When Zr3CN2 (Immm) is calculated with LDA, the density of states N(E) averaged over approximately E$_{F}$ ± 0.2 eV is 0.293 states/eV per atom.
When cubic PtSi (Pm-3m, no. 221) is calculated with r²SCAN, the density of states N(E) averaged over approximately E$_{F}$ ± 0.2 eV is 0.288 states/eV per atom and the mean carrier speed at the Fermi energy is 10.87 10⁵ m/s.
We ran r²SCAN on cubic NbW (Pm-3m, no. 221) and found that its density of states N(E) averaged over approximately E$_{F}$ ± 0.2 eV is 0.608 states/eV per atom, its mean carrier speed at the Fermi energy is 7.900 10⁵ m/s, its Hill shear modulus is 72.69 GPa, its polycrystalline Young's modulus (Hill) is 198.2 GPa and its E − E(Cmmm) is 5.27 meV per atom.
We ran LDA on tetragonal LaIrGe$_{3}$ (I4mm, no. 107) and found that its average volume per atom is 19.1 Å^3/atom.
Experiment gives unstrained WS2 (P63/mmc) a = 3.158, c = 12.34 Å (single crystal, X-ray diffraction) and a density of 7.4 g/cm³. We ran PBE+D3(BJ) on hexagonal WS$_{2}$ (P6$_{3}$/mmc, no. 194) (uniaxially strained by +1% along [11-20]) and found that its lattice constant c is 12.12 Å, its density is 7.821 g/cm^3, its average nearest-neighbour interatomic distance is 2.405 Å, its minimum distance from W to its nearest neighbors is 2.405 Å, its longest center-to-vertex distance in the W coordination polyhedron is 2.413 Å and its mean lateral strain ε$_{lat}$ is -0.169 %.
We ran LDA on a 2D slab of ordered In$_{0.5}$Ga$_{0.5}$Se (under an in-plane biaxial strain of +4%) (remark: doubtful) and found that its E$_{vac}$ − E$_{CBM}$ is 5.00 eV.
When monoclinic SnPbSi$_{4}$Ge$_{6}$ (Pm, no. 6) ((010) in-plane biaxial strain of -3%) is calculated with RPBE+SOC, the density of states N(E) averaged over approximately E$_{F}$ ± 0.4 eV is 0.055 states/eV per atom.
We ran PET-MAD-S 1.6 (machine-learned potential) on monoclinic Li$_{5}$TaO$_{5}$ (C2/m, no. 12) (uniaxially strained by +1.6% along [100]) and found that its energy difference ΔE with respect to the unstrained lattice is 1.185 meV per atom and its uniaxial stress (tension positive) is 2.439 GPa.